According to DFT (PBEsol), Bi4Se3O4 (space group Amm2) (-3.6% biaxial strain in the (010) plane) has a lowest zone-center optical phonon frequency (negative if imaginary) of 29.21 cm^-1.
According to DFT (r2SCAN), rhombohedral Ba2PdLi (space group R3m, no. 160) (remark: doubtful: differences from other cells or methods may come from unequal k-meshes, smearings or other settings) has a lowest zone-center optical phonon frequency (negative if imaginary) of 43.56 cm^-1.
At the hybrid DFT (HSE06) level, NaCuF6 (space group R-3m) (at 1.5 GPa) shows a lowest zone-center optical phonon frequency (negative if imaginary) of -33.66 cm^-1.
According to hybrid DFT (HSE06), trigonal BaPb2N2 (space group P-3m1, no. 164) (constrained to the BaCd2N2 lattice) has a lowest zone-center optical phonon frequency (negative if imaginary) of 91.94 cm^-1.
At the DFT (r2SCAN) level, monoclinic Ag6AsPS8 (space group Pm, no. 6) (-2.4% strain applied along the [100] axis) shows a lowest zone-center optical phonon frequency (negative if imaginary) of 24.79 cm^-1.
At the DFT (PBEsol) level, tetragonal Hf2TiVN (space group P4/mmm, no. 123) shows a lowest zone-center optical phonon frequency (negative if imaginary) of 118.4 cm^-1.
At the DFT (PBEsol) level, monoclinic Rh3Cu6InSn2 (space group C2/m, no. 12) (+3% shear deformation between [010] and [100]) shows a lowest zone-center optical phonon frequency (negative if imaginary) of 74.53 cm^-1.
According to DFT (r2SCAN), palmierite-type strontium orthovanadate (-3% (10-10) biaxial strain) has a lowest zone-center optical phonon frequency (negative if imaginary) of -76.94 cm^-1, a mean clamped-ion dielectric constant of 3.642 and an isotropically averaged refractive index n(λ → ∞) of 1.908.
According to PET-MAD-S 1.6 (machine-learned potential), orthorhombic Nb3MoRu2 (space group Cmmm, no. 65) has a lowest zone-center optical phonon frequency (negative if imaginary) of 113.0 cm^-1.
According to DFT (r2SCAN), Ag3TiAl4 (space group P4/mmm) has a lowest zone-center optical phonon frequency (negative if imaginary) of 44.22 cm^-1.
According to MACE-MPA-0 (machine-learned potential), orthorhombic InScO3 (space group Imma, no. 74) has a lowest zone-center optical phonon frequency (negative if imaginary) of 48.34 cm^-1.
At the DFT (r2SCAN) level, tetragonal RuIn2 (space group P4/mmm, no. 123) shows a lowest zone-center optical phonon frequency (negative if imaginary) of 92.20 cm^-1, a 300 K lattice-scattering resistivity in the basal plane of 5.811 μΩ-cm, a ρph(300 K) along c of 10.73 μΩ-cm, a λep of 0.225 and an electronic mean free path at T = 300 K of 18.24 nm.